Simulation summary

According to r²SCAN+rVV10, monoclinic (P21/c) HfO2 with Ce on 6.25% of the cation sites (clamped to the polar phase's (001) plane at +2% biaxial strain, in its own lowest orientation, one quasi-random Hf30Ce2O64 cell) has a monoclinic angle of 99.5 degrees, a volume per cation site of 34.97 Å³ and a mean in-plane stress (positive if tensile) of -0.1 GPa.
According to r²SCAN+rVV10, Ti-doped monoclinic HfO2 (P21/c) with 6.25% of cation sites substituted (on a (001) polar-phase template at -2% epitaxial strain, in its own energetically favored orientation, one Hf30Ti2O64 quasirandom configuration) has a monoclinic angle of 98.0 degrees, a volume per cation site of 32.98 Å³ and a mean in-plane stress (positive if tensile) of -9.7 GPa.
At the r²SCAN+rVV10 level, monoclinic (P21/c) Hf0.5Zr0.5O2 with Ni on 9.38% of the cation sites and compensating vacancies on 4.69% of the O sites (stress-free, one quasi-random Zr15Hf14Ni3O61 cell) shows a monoclinic angle of 99.5 degrees, a volume per cation site of 34.53 Å³ and a net spin moment of the cell (from a start with parallel spins) of 6 μB.
At the r²SCAN+rVV10 level, P21/c ZrO2 with 6.25% of the cations replaced by La, charge-balanced by O vacancies at 1.56% site concentration (on a (001) polar-phase template at +3% epitaxial strain, in its own energetically favored orientation, one Zr30La2O63 quasirandom configuration) shows a monoclinic angle of 99.0 degrees, a volume per cation site of 36.31 Å³ and a mean in-plane stress (positive if tensile) of 3.3 GPa.
According to r²SCAN+rVV10, P21/c Hf0.5Zr0.5O2 with 12.5% of the cations replaced by Sc, charge-balanced by O vacancies at 3.12% site concentration (cell and ions relaxed to zero stress, single Hf14Zr14Sc4O62 SQS cell) has a monoclinic angle of 99.3 degrees and a volume per cation site of 34.62 Å³.
At the r²SCAN+rVV10 level, Ce-doped monoclinic Hf0.5Zr0.5O2 (P21/c) with 6.25% of cation sites substituted (on a (001) polar-phase template at -2% epitaxial strain, in its own energetically favored orientation, one Hf15Zr15Ce2O64 quasirandom configuration) shows a monoclinic angle of 97.7 degrees, a volume per cation site of 34.13 Å³ and a mean in-plane stress (positive if tensile) of -9.7 GPa.
At the r²SCAN+rVV10 level, Sn-doped monoclinic Hf0.5Zr0.5O2 (P21/c) with 6.25% of cation sites substituted (on a (001) polar-phase template at 0% epitaxial strain, in its own energetically favored orientation, one Hf15Zr15Sn2O64 quasirandom configuration) shows a monoclinic angle of 98.5 degrees, a volume per cation site of 34.41 Å³ and a mean in-plane stress (positive if tensile) of -0.3 GPa.
According to r²SCAN+rVV10, monoclinic (P21/c) HfO2 with La on 6.25% of cation sites and F on 3.12% of anion sites (cell and ions relaxed to zero stress, single Hf30La2O62F2 SQS cell) has a monoclinic angle of 98.9 degrees and a volume per cation site of 35.17 Å³.